Computed values

tetragonal CoNi2Zn in I4/mmm was studied in PBEsol, where its net magnetic moment μ equals 0.57 μB per atom.
The (010) surface of Na2ZrSe3 in C2/m (17.9 Å film) was studied in mBEEF (remark: doubtful: it includes the strain energy of another functional's geometry), where its surface formation energy equals 0.68 J/m².
Within PBEsol, Mn_{Hf} (next to 6 Au and 4 Rh) in tetragonal Hf2RhAu3 in P4mm (1 in 8) is found to have a density of electronic states g(E) within roughly 0.4 eV on either side of the Fermi level of 0.495 states/eV per atom, a spin polarization around the Fermi energy of 8.29 %, a total spin magnetic moment of the cell of 4.135 μ_B and a highest spin moment of any atom of 3.850 μ_B.
Within HSE06, the rhombohedral Ag2Cu3 (10-11) surface in R-3m (9.4 Å film) is found to have a calculated band gap of 0.00 eV.
Nb substituting for U in U3As4 in I-43d (1 in 12) was studied in HSE06, where its total spin magnetic moment of the cell equals 22.98 μ_B.
Within SevenNet-l3i5 (machine-learned potential), the (100) surface of Hf4Rh3Zn in I4/mmm (4.6 Å film) is found to have a surface formation energy of 1.03 J/m².
Within PBEsol, Ag_{Rh} in cubic HfZrMoRh in F-43m (1 in 8) is found to have a substitutional energy of 1.52 eV.
Within HSE06, the monoclinic ordered Sn0.4Ge0.2Si0.4 (001) surface in C2/m (11.5 Å film, hydrogen-capped) is found to have an E_vac − E_CBM of 3.73 eV.
Ti substituting for Zr (site 3 of 3) in HfZr5P6 in C2/m (1 in 15) was studied in HISS, where its density of electronic states g(E) within roughly 0.4 eV on either side of the Fermi level equals 0.419 states/eV per atom.
Within N12, Al_{Si} in cubic Mo6GaSi in Pm-3 (1 in 4) (remark: doubtful: it includes the strain energy of another functional's geometry) is found to have a substitutional energy of 0.59 eV.
In_{V} in orthorhombic Ti2VO6 in C222 (1 in 4) was studied in PBEsol, where its density of electronic states g(E) within roughly 0.4 eV on either side of the Fermi level equals 0.278 states/eV per atom, its spin polarization around the Fermi energy equals 45.85 %, its total spin magnetic moment of the cell equals 1.998 μ_B and its highest spin moment of any atom equals 0.595 μ_B.
Within PBEsol, the (001) surface of Ni8InSn2 in Immm (5.5 Å film) is found to have an electron work function of 4.74 eV.